{"compound": "CoCrSe4", "space_group": "P2/m, #10", "method": "r2SCAN+rVV10", "volume per atom [Å³ per atom]": 19.1}
{"compound": "Ag3Sn0.25Sb0.75", "space_group": "Pmmn, #59", "system": "randomly mixed alloy", "method": "DFT (r2SCAN)", "volume per atom [Å³ per atom]": 19.3}
{"compound": "CrTiTe4", "space_group": "C2/m, #12", "method": "r2SCAN+rVV10", "volume per atom [Å³ per atom]": 26.8}
{"compound": "HfSe0.519S1.481", "space_group": "P-3m1, #164", "system": "randomly mixed alloy", "method": "r2SCAN+rVV10", "volume per atom [Å³ per atom]": 23.2}
{"compound": "Ta2.25Cr0.75B4", "space_group": "Immm, #71", "system": "randomly mixed alloy", "method": "DFT (r2SCAN)", "volume per atom [Å³ per atom]": 9.9}
{"compound": "LiPu3Br8", "space_group": "R-3m, #166", "method": "r2SCAN+rVV10", "volume per atom [Å³ per atom]": 32.4}
{"compound": "Ge2Te3", "space_group": "R-3m, #166", "method": "r2SCAN+rVV10", "volume per atom [Å³ per atom]": 27.6}
{"compound": "Ba2RhZn", "space_group": "P63/mmc, #194", "method": "r2SCAN+rVV10", "volume per atom [Å³ per atom]": 36.1}
{"compound": "CaSn0.375V0.625O3", "space_group": "Pnma, #62", "system": "randomly mixed alloy", "method": "r2SCAN+U", "volume per atom [Å³ per atom]": 11.4}
{"compound": "NiCu0.75Mn0.25F6", "space_group": "R-3, #148", "system": "randomly mixed alloy", "method": "r2SCAN+U", "volume per atom [Å³ per atom]": 11.3}
{"compound": "Nb0.067Si0.933C", "space_group": "F-43m, #216", "system": "randomly mixed alloy", "method": "DFT (r2SCAN)", "volume per atom [Å³ per atom]": 10.6}
{"compound": "LaCu0.25Pt0.75Ge2", "space_group": "Cmcm", "system": "random alloy", "method": "DFT (r2SCAN)", "volume per atom [Å³ per atom]": 20.9}